Relaxed structures from a DFT study of BAs (F-43m); in shear on (001) along [110]

They can include metastable forms, forms that only their symmetry keeps from distorting, and reference structures, such as a clean host or a free molecule. Many lattices were held, and may come from another functional.

The crystal (BAs), relaxed in r2SCAN with its shear strain held at 1.4% and its other strains free:
{"group": "Cm", "cell": {"a": 5.824, "b": 3.384, "c": 3.384, "beta": 124.72}, "sites": [["As", "2a", 0.25, 0.5, 0.2508], ["B", "2a", 0, 0, 0.9992]]}

The crystal (BAs), relaxed in r2SCAN with its shear strain held at 3.5% and its other strains free:
{"group": "Cm", "cell": {"a": 5.77, "b": 3.384, "c": 3.383, "beta": 123.87}, "sites": [["As", "2a", 0.2499, 0.5, 0.2518], ["B", "2a", 0.0001, 0, 0.9982]]}

The crystal (BAs), relaxed in r2SCAN with its shear strain held at 7% and its other strains free:
{"group": "Cm", "cell": {"a": 5.69, "b": 3.384, "c": 3.379, "beta": 122.34}, "sites": [["As", "2a", 0.2494, 0.5, 0.2534], ["B", "2a", 0.0006, 0, 0.9966]]}

The crystal (BAs), relaxed in r2SCAN with its shear strain held at 10.5% and its other strains free:
{"group": "Cm", "cell": {"a": 5.62, "b": 3.385, "c": 3.372, "beta": 120.71}, "sites": [["As", "2a", 0.2486, 0.5, 0.2545], ["B", "2a", 0.0014, 0, 0.9955]]}

The crystal (BAs), relaxed in r2SCAN with its shear strain held at 14% and its other strains free:
{"group": "Cm", "cell": {"a": 5.564, "b": 3.385, "c": 3.365, "beta": 118.98}, "sites": [["As", "2a", 0.2475, 0.5, 0.2553], ["B", "2a", 0.0025, 0, 0.9947]]}

The crystal (BAs), relaxed in r2SCAN with its shear strain held at 17.5% and its other strains free:
{"group": "Cm", "cell": {"a": 5.519, "b": 3.386, "c": 3.36, "beta": 117.2}, "sites": [["As", "2a", 0.2462, 0.5, 0.2556], ["B", "2a", 0.0038, 0, 0.9944]]}

The crystal (BAs), relaxed in r2SCAN with its shear strain held at 21% and its other strains free:
{"group": "Cm", "cell": {"a": 5.485, "b": 3.386, "c": 3.356, "beta": 115.38}, "sites": [["As", "2a", 0.2444, 0.5, 0.2551], ["B", "2a", 0.0056, 0, 0.9949]]}

The crystal (BAs), relaxed in r2SCAN with its shear strain held at 28% and its other strains free:
{"group": "Cm", "cell": {"a": 5.493, "b": 3.381, "c": 3.386, "beta": 111.87}, "sites": [["As", "2a", 0.2384, 0.5, 0.246], ["B", "2a", 0.0116, 0, 0.004]]}

The crystal (BAs), relaxed in r2SCAN with its shear strain held at 26.25% and its other strains free:
{"group": "Cm", "cell": {"a": 5.475, "b": 3.384, "c": 3.369, "beta": 112.69}, "sites": [["As", "2a", 0.2406, 0.5, 0.2506], ["B", "2a", 0.0094, 0, 0.9994]]}

The crystal (BAs), relaxed in r2SCAN with its shear strain held at 27.56% and its other strains free:
{"group": "Cm", "cell": {"a": 5.491, "b": 3.38, "c": 3.381, "beta": 112.06}, "sites": [["As", "2a", 0.239, 0.5, 0.2474], ["B", "2a", 0.011, 0, 0.0026]]}

The crystal (BAs), relaxed in r2SCAN with its shear strain held at 27.12% and its other strains free:
{"group": "Cm", "cell": {"a": 5.483, "b": 3.382, "c": 3.377, "beta": 112.28}, "sites": [["As", "2a", 0.2396, 0.5, 0.2485], ["B", "2a", 0.0104, 0, 0.0015]]}

The crystal (BAs), relaxed in r2SCAN with its shear strain held at 24.5% and its other strains free:
{"group": "Cm", "cell": {"a": 5.472, "b": 3.385, "c": 3.361, "beta": 113.57}, "sites": [["As", "2a", 0.2421, 0.5, 0.2529], ["B", "2a", 0.0079, 0, 0.9971]]}

The crystal (BAs), relaxed in r2SCAN with its shear strain held at 26.73% and its other strains free:
{"group": "Cm", "cell": {"a": 5.479, "b": 3.383, "c": 3.373, "beta": 112.47}, "sites": [["As", "2a", 0.2401, 0.5, 0.2496], ["B", "2a", 0.0099, 0, 0.0004]]}

The crystal (BAs), relaxed in PBEsol with its shear strain held at 1.4% and its other strains free:
{"group": "Cm", "cell": {"a": 5.8, "b": 3.371, "c": 3.37, "beta": 124.72}, "sites": [["As", "2a", 0.25, 0.5, 0.2509], ["B", "2a", 0, 0, 0.9991]]}

The crystal (BAs), relaxed in PBEsol with its shear strain held at 3.5% and its other strains free:
{"group": "Cm", "cell": {"a": 5.746, "b": 3.371, "c": 3.369, "beta": 123.87}, "sites": [["As", "2a", 0.2498, 0.5, 0.2521], ["B", "2a", 0.0002, 0, 0.9979]]}

The crystal (BAs), relaxed in PBEsol with its shear strain held at 7% and its other strains free:
{"group": "Cm", "cell": {"a": 5.666, "b": 3.371, "c": 3.364, "beta": 122.33}, "sites": [["As", "2a", 0.2494, 0.5, 0.254], ["B", "2a", 0.0006, 0, 0.996]]}

The crystal (BAs), relaxed in PBEsol with its shear strain held at 10.5% and its other strains free:
{"group": "Cm", "cell": {"a": 5.597, "b": 3.371, "c": 3.356, "beta": 120.68}, "sites": [["As", "2a", 0.2486, 0.5, 0.2555], ["B", "2a", 0.0014, 0, 0.9945]]}

The crystal (BAs), relaxed in PBEsol with its shear strain held at 14% and its other strains free:
{"group": "Cm", "cell": {"a": 5.537, "b": 3.37, "c": 3.346, "beta": 118.94}, "sites": [["As", "2a", 0.2475, 0.5, 0.2566], ["B", "2a", 0.0025, 0, 0.9934]]}

The crystal (BAs), relaxed in PBEsol with its shear strain held at 17.5% and its other strains free:
{"group": "Cm", "cell": {"a": 5.489, "b": 3.37, "c": 3.336, "beta": 117.12}, "sites": [["As", "2a", 0.2461, 0.5, 0.2576], ["B", "2a", 0.0039, 0, 0.9924]]}

The crystal (BAs), relaxed in PBEsol with its shear strain held at 21% and its other strains free:
{"group": "Cm", "cell": {"a": 5.448, "b": 3.369, "c": 3.326, "beta": 115.26}, "sites": [["As", "2a", 0.2444, 0.5, 0.2585], ["B", "2a", 0.0056, 0, 0.9915]]}

The crystal (BAs), relaxed in PBEsol with its shear strain held at 24.5% and its other strains free:
{"group": "Cm", "cell": {"a": 5.417, "b": 3.366, "c": 3.317, "beta": 113.38}, "sites": [["As", "2a", 0.2427, 0.5, 0.2592], ["B", "2a", 0.0073, 0, 0.9908]]}

The crystal (BAs), relaxed in PBEsol with its shear strain held at 29.75% and its other strains free:
{"group": "Cm", "cell": {"a": 5.424, "b": 3.361, "c": 3.322, "beta": 110.55}, "sites": [["As", "2a", 0.2388, 0.5, 0.2555], ["B", "2a", 0.0112, 0, 0.9945]]}

The crystal (BAs), relaxed in PBEsol with its shear strain held at 28% and its other strains free:
{"group": "Cm", "cell": {"a": 5.415, "b": 3.363, "c": 3.318, "beta": 111.48}, "sites": [["As", "2a", 0.2403, 0.5, 0.2573], ["B", "2a", 0.0097, 0, 0.9927]]}

The crystal (BAs), relaxed in RPBE with its shear strain held at 1.4% and its other strains free:
{"group": "Cm", "cell": {"a": 5.889, "b": 3.422, "c": 3.422, "beta": 124.72}, "sites": [["As", "2a", 0.25, 0.5, 0.2507], ["B", "2a", 0, 0, 0.9993]]}

The crystal (BAs), relaxed in RPBE with its shear strain held at 3.5% and its other strains free:
{"group": "Cm", "cell": {"a": 5.834, "b": 3.422, "c": 3.421, "beta": 123.87}, "sites": [["As", "2a", 0.2498, 0.5, 0.2518], ["B", "2a", 0.0002, 0, 0.9982]]}

The crystal (BAs), relaxed in RPBE with its shear strain held at 7% and its other strains free:
{"group": "Cm", "cell": {"a": 5.752, "b": 3.423, "c": 3.417, "beta": 122.35}, "sites": [["As", "2a", 0.2494, 0.5, 0.2532], ["B", "2a", 0.0006, 0, 0.9968]]}

The crystal (BAs), relaxed in RPBE with its shear strain held at 10.5% and its other strains free:
{"group": "Cm", "cell": {"a": 5.683, "b": 3.423, "c": 3.411, "beta": 120.72}, "sites": [["As", "2a", 0.2486, 0.5, 0.2543], ["B", "2a", 0.0014, 0, 0.9957]]}

The crystal (BAs), relaxed in RPBE with its shear strain held at 14% and its other strains free:
{"group": "Cm", "cell": {"a": 5.625, "b": 3.424, "c": 3.403, "beta": 118.99}, "sites": [["As", "2a", 0.2475, 0.5, 0.255], ["B", "2a", 0.0025, 0, 0.995]]}

The crystal (BAs), relaxed in RPBE with its shear strain held at 17.5% and its other strains free:
{"group": "Cm", "cell": {"a": 5.58, "b": 3.425, "c": 3.397, "beta": 117.2}, "sites": [["As", "2a", 0.2461, 0.5, 0.2552], ["B", "2a", 0.0039, 0, 0.9948]]}

The crystal (BAs), relaxed in RPBE with its shear strain held at 21% and its other strains free:
{"group": "Cm", "cell": {"a": 5.546, "b": 3.424, "c": 3.394, "beta": 115.39}, "sites": [["As", "2a", 0.2443, 0.5, 0.2547], ["B", "2a", 0.0057, 0, 0.9953]]}

The crystal (BAs), relaxed in RPBE with its shear strain held at 28% and its other strains free:
{"group": "Cm", "cell": {"a": 5.596, "b": 3.416, "c": 3.451, "beta": 112.0}, "sites": [["As", "2a", 0.2367, 0.5, 0.2396], ["B", "2a", 0.0133, 0, 0.0104]]}

The crystal (BAs), relaxed in RPBE with its shear strain held at 27.12% and its other strains free:
{"group": "Cm", "cell": {"a": 5.549, "b": 3.422, "c": 3.416, "beta": 112.28}, "sites": [["As", "2a", 0.2393, 0.5, 0.2477], ["B", "2a", 0.0107, 0, 0.0023]]}

The crystal (BAs), relaxed in RPBE with its shear strain held at 26.25% and its other strains free:
{"group": "Cm", "cell": {"a": 5.542, "b": 3.423, "c": 3.41, "beta": 112.71}, "sites": [["As", "2a", 0.2402, 0.5, 0.2495], ["B", "2a", 0.0098, 0, 0.0005]]}

The crystal (BAs), relaxed in RPBE with its shear strain held at 24.5% and its other strains free:
{"group": "Cm", "cell": {"a": 5.536, "b": 3.424, "c": 3.401, "beta": 113.59}, "sites": [["As", "2a", 0.2419, 0.5, 0.2521], ["B", "2a", 0.0081, 0, 0.9979]]}

The crystal (BAs), relaxed in RPBE with its shear strain held at 25.52% and its other strains free:
{"group": "Cm", "cell": {"a": 5.54, "b": 3.423, "c": 3.407, "beta": 113.08}, "sites": [["As", "2a", 0.2409, 0.5, 0.2506], ["B", "2a", 0.0091, 0, 0.9994]]}
